Simulation summary

We ran r2SCAN+U+rVV10 on the (001) facet of Ti2O3F2 in Cmmm (remark: may be polar) and found that its surface energy is 2.02 J/m2.